Within HSE06, a configurationally random alloy of Gd2Ti0.75Sn1.25O7 in Fd-3m is found to have a theoretical band gap of 4.76 eV. Within r²SCAN+U, orthorhombic Ti2NiO5 in Cmcm is found to have a theoretical band gap of 2.52 eV. Within r2SCAN, rhombohedral MgSc2O in R-3m is found to have a theoretical band gap of 0.00 eV. Within HSE06, a configurationally random alloy of Cu2ZnGe0.625Sn0.375S4 in I-42m is found to have a theoretical band gap of 1.44 eV. Within HSE06, a configurationally random alloy of (GaxCo1−x)2O3 (x = 0.875) in C2/m is found to have a theoretical band gap of 3.19 eV. Within r2SCAN, rhombohedral Ni2Fe3SnP6O24 in R3 is found to have a theoretical band gap of 0.00 eV. A configurationally random alloy of LaVxSc1−xO3 (x = 0.5) in Pnma was studied in HSE06, where its theoretical band gap equals 2.72 eV. A configurationally random alloy of Ge(Se1−xSx)2 (x = 0.375) in I-42d was studied in HSE06, where its theoretical band gap equals 2.66 eV. TiCrC2 in P63/mmc was studied in r2SCAN, where its theoretical band gap equals 0.00 eV. K2MoOCl5 in Pnma was studied in r²SCAN+rVV10, where its theoretical band gap equals 1.86 eV. A configurationally random alloy of LuxGd1−xTaO4 (x = 0.875) in P2/c was studied in HSE06, where its theoretical band gap equals 5.77 eV. Within HSE06, a random alloy of Sc0.75Gd1.25O3 in Ia-3 is found to have a theoretical band gap of 5.38 eV. Within HSE06, a configurationally random alloy of MgxZn1−xSiP2 (x = 0.875) in I-42d is found to have a theoretical band gap of 2.00 eV. A configurationally random alloy of InVxP1−xO4 (x = 0.25) in Cmcm was studied in HSE06, where its theoretical band gap equals 4.58 eV. Within r²SCAN+U+rVV10, monoclinic Rb2Mo2O5(C2O4)2·2H2O in P21/c is found to have a theoretical band gap of 3.03 eV. Within HSE06, a configurationally random alloy of GdGaxSc1−xO3 (x = 0.75) in Pnma is found to have a theoretical band gap of 5.98 eV.